Q: What does r2SCAN ΔSCF on r2SCAN+rVV10 geometries give for a C atom (bonded to H, O and 2 C) of intact adsorbed iPrOH on bare Si(100), with buckled dimers (p(2×2)) (coverage 0.85 per nm²) (remark: not checked against measurements; less sure, as electrons probably drifted into a level that the hole pulls down)?
A: The core-level C 1s binding-energy shift (relative to C bonded to H, O and 2 C in gaseous iPrOH) is 0.15 eV and the final-state (screening) part of the C 1s shift (relative to C bonded to H, O and 2 C in gaseous iPrOH) is -2.04 eV.

Task: estimate the optB88-vdW on rev-vdW-DF2 geometries result for an ordered monolayer of the sulfonic acid C6H6O3S (R-SO3H → RSO3* + ½ H2, R = phenyl) on bare W(110) surface (remark: not checked against measurements; a small difference, which magnifies errors).
Answer: reaction energy ΔEr per molecule inserted into the monolayer (from 3.54 to 4.04 molecules/nm², negative if downhill) -4.1 eV and reaction energy ΔEr per molecule inserted into the monolayer (from 4.04 to 4.72 molecules/nm², negative if downhill) -3.5 eV

Task: estimate the TASK result for an O vacancy with added H and F near the a-SiO2/a-InGaZnO4 interface (model 2) (0.4 Å into the a-SiO2 from interface 1) (remark: one site in one model; shallow levels aren't counted; includes a wider rearrangement of the stack; its depth differs with its charge).
Answer: stable charge state at the a-InGaZnO4 VBM 2 e and q(EF = E_CBM), a-InGaZnO4 0.00 e

Q: What does ωB97M-V//ωB97X-D3(BJ) give for the gas-phase formation of Al(NH2NH)(CH3)2 and H2 from AlH(CH3)2 and N2H4 by protonolysis (remark: this method missed its lab check on activation energies)?
A: The H(TS) − H(separated reactants) at 298 K on the singlet (S = 0) surface is 1.8 kJ mol⁻¹.

Q: What does r2SCAN+rVV10 give for the etch step (*Ge)2GeBr2 + HBr(g) → (*Ge)GeBr3 + *GeH (HBr breaking the Ge-Ge back bond; once the site has reacted with 1 Br2) on dimerized Ge(100)-(2×1) with one terminal Ge-Br bond per dimer atom (A_cell = 1.28 nm²) (remark: includes the strain of a crowded layer; one ligand starts as a bridge to another atom; other bonds change too)?
A: The dipole change Δμ per cell along the outward surface normal (TS minus starting surface) is 0.01 e Å, the Hirshfeld charge on the reacting Br atom at the transition state is -0.03 e and the Hirshfeld charge on the reacting H atom at the transition state is -0.03 e.

Q: What does optB88-vdW//rev-vdW-DF2 give for cyclo[CCCH2CH2CCCH2CH](ads) on Ru(0001) (remark: the same calculation in rev-vdW-DF2 missed its lab check)?
A: The formation energy relative to CH4(g) and H2(g) is 7.31 eV.

Q: What does rev-vdW-DF2//r2SCAN+rVV10 give for the reaction O-Si(nPr)(OMe)2* + H2O + H2O → O-Si(nPr)(OH)(OMe)* + MeOH + H2O (co-reactant's ligand exchange; following O-H* + Si(nPr)(OMe)3 → O-Si(nPr)(OMe)2* + MeOH; the grafted Si is bonded to one O of the surface) on α-cristobalite SiO2(101) with 4.9 single silanols per nm² (1.63 nm² cell) (remark: not checked against measurements)?
A: The coadsorption energy Eco-ads of both molecules before they react, negative if bound is -1.14 eV, the energy of the separated products relative to the separated reactants is 0.06 eV, the E(separated products, best site found) − E(separated reactants) is -0.02 eV, the reaction energy to the adsorbed product state, referenced to the separated reactants, before desorption is -0.90 eV and the E(both gaseous products desorbed) − E(both adsorbed) is 0.96 eV.

Q: What does r2SCAN+rVV10 give for a freestanding HfO2 membrane with (101) faces and 8 cation layers, derived from the polar oIII polymorph (Pca2_1) (polar axis along c, 1 NH3 adsorbed on each surface per 36 Å² cell) (remark: not checked against measurements; it may have no barrier to the lower form; only metastable)?
A: The mean bond length in cation plane 1 from the P+ surface is 2.090 Å, the mean bond length in cation plane 2 from the P+ surface is 2.114 Å, the mean bond length in cation plane 3 from the P+ surface is 2.125 Å, the mean bond length in cation plane 4 from the P+ surface is 2.119 Å, the mean bond length in cation plane 5 from the P+ surface is 2.117 Å and the mean bond length in cation plane 6 from the P+ surface is 2.122 Å.